First-principles data

Crystal, Symmetry, Method, Result
Na2NbF7, C2/c, r2SCAN, effective electron mass at 12° to the a direction 33 m₀; electron effective mass along the b axis 40 m₀
C8H13ClN2O4Pd, P21/m, r2SCAN+rVV10, electron effective mass along the b axis 12 m₀
GaNbF6, R-3, r2SCAN, conduction-band effective mass parallel to the ab plane 8.1 m₀; effective mass of electrons along the crystallographic c axis 5.7 m₀
NbSeI, R3m, r2SCAN+rVV10, conduction-band effective mass parallel to the ab plane 3.9 m₀; effective mass of electrons along the crystallographic c axis 3.7 m₀
ordered Mg0.5Hg0.5Se, Cm, r2SCAN+rVV10, electron effective mass along the b axis 0.12 m₀; me* (10° from [001]) 0.14 m₀; effective electron mass at 10° to the a* axis 0.15 m₀
Zr(HPO3)2, P-3, r2SCAN+rVV10, conduction-band effective mass parallel to the ab plane 0.96 m₀; effective mass of electrons along the crystallographic c axis 4.0 m₀
AgBi2TaO6, P21/c, r2SCAN, electron effective mass along the b axis 0.38 m₀; electron effective mass at 4° from [10−1] 0.40 m₀; effective electron mass at 23° to the a* axis 0.82 m₀
WICl3, C2/m, r2SCAN+U+rVV10, electron effective mass at 10° from the normal to the ab plane 2.1 m₀; electron effective mass along the b axis 4.6 m₀
CsNaTiBr6, P312, r2SCAN+rVV10, conduction-band effective mass parallel to the ab plane 6.0 m₀; effective mass of electrons along the crystallographic c axis 35 m₀
K2HgTiO4, C2, r2SCAN, electron effective mass at 5° from the normal to the ab plane 0.81 m₀; effective electron mass at 5° to the a direction 1.2 m₀; electron effective mass along the b axis 1.3 m₀
CaFePoO6, P-31c, r2SCAN+U, conduction-band effective mass parallel to the ab plane 2.8 m₀; effective mass of electrons along the crystallographic c axis 5.6 m₀
Na3Ca2SbS6, C2/m, r2SCAN, effective electron mass at 15° to the a* axis 0.55 m₀; electron effective mass along the b axis 0.68 m₀; me* (15° from [001]) 1.2 m₀
C12H12CaN2O8, P21/c, r2SCAN+rVV10, electron effective mass at 21° from [101] 2.5 m₀; electron effective mass at 14° from [10−1] 4.0 m₀; electron effective mass along the b axis 8.5 m₀
K2Li12Te7, P-3, r2SCAN, conduction-band effective mass parallel to the ab plane 1.3 m₀; effective mass of electrons along the crystallographic c axis 0.63 m₀
Fr5RbH6, C2/m, r2SCAN+rVV10, electron effective mass at 10° from [101] 0.41 m₀; electron effective mass perpendicular to that direction 0.42 m₀
AgZn2Cl5, Cmcm, r2SCAN+rVV10, electron effective mass along the b axis 0.43 m₀; effective mass of electrons along the crystallographic c axis 0.44 m₀; electron effective mass along a 0.50 m₀
Li2ZnAt4, I-42m, r2SCAN+rVV10, conduction-band effective mass parallel to the ab plane 0.25 m₀; effective mass of electrons along the crystallographic c axis 0.33 m₀
La2Ti2O7, Cmc21, r2SCAN, electron effective mass along a 0.91 m₀; effective mass of electrons along the crystallographic c axis 3.3 m₀; electron effective mass along the b axis 10 m₀
LiBa2GaO4, P21/m, r2SCAN, me* (3° from [001]) 0.50 m₀; effective electron mass at 3° to the a* axis 0.84 m₀; electron effective mass along the b axis 2.0 m₀
C11H18N2O3S2, P-1, r2SCAN+rVV10, effective electron mass at 2° to the a direction 1.3 m₀; electron effective mass at 4° from the normal to the ac plane 2.8 m₀
FrRbO2, C2/c, r2SCAN+rVV10, effective electron mass at 3° to the a direction 0.56 m₀; electron effective mass at 3° from the normal to the ab plane 0.92 m₀; electron effective mass along the b axis 3.2 m₀
CsTlAgCl3, P21/m, r2SCAN+rVV10, electron effective mass along the b axis 0.56 m₀; electron effective mass perpendicular to the ab plane 1.3 m₀; electron effective mass along a 7.9 m₀
KCN, Cc, r2SCAN, electron effective mass at 6° from [101] 0.69 m₀; electron effective mass along the b axis 0.76 m₀; electron effective mass at 12° from [10−1] 2.2 m₀
AsPoBr, P3m1, r2SCAN+rVV10, conduction-band effective mass parallel to the ab plane 0.18 m₀; effective mass of electrons along the crystallographic c axis 0.13 m₀
FrPaB2O6, Pmn21, r2SCAN, electron effective mass along the b axis 14 m₀
Na2Tm2US6, C2/m, r2SCAN, effective electron mass at 8° to the a direction 11 m₀; electron effective mass along the b axis 22 m₀; electron effective mass at 8° from the normal to the ab plane 36 m₀
Li11TiP5, Cm, r2SCAN, electron effective mass along the b axis 0.77 m₀; me* (2° from [001]) 3.0 m₀; effective electron mass at 2° to the a* axis 8.9 m₀
Rb4CuAgAs2, C2/m, r2SCAN+rVV10, me* (12° from [001]) 0.28 m₀; electron effective mass along the b axis 0.54 m₀; effective electron mass at 12° to the a* axis 0.65 m₀
CaAgGaF6, P-31c, r2SCAN, conduction-band effective mass parallel to the ab plane 0.55 m₀; effective mass of electrons along the crystallographic c axis 0.57 m₀
Li5CrO4, P2/m, r2SCAN+U, electron effective mass along the b axis 2.6 m₀
ScPSe2S2, P-1, r2SCAN+rVV10, effective electron mass at 21° to the a direction 0.59 m₀; conduction-band effective mass at 22° to the b direction 1.1 m₀; electron effective mass at 22° from [1−11] 2.7 m₀
FrMgBr3, P63/mmc, r2SCAN+rVV10, conduction-band effective mass parallel to the ab plane 0.30 m₀; effective mass of electrons along the crystallographic c axis 0.28 m₀